Crystal  Space group  Functional  net magnetic moment μ [μ_B/atom]
YSbO₃  Pnma  r²SCAN+rVV10  0.00
Pb₃Rh₂Se₃  R-3  r²SCAN+rVV10  0.00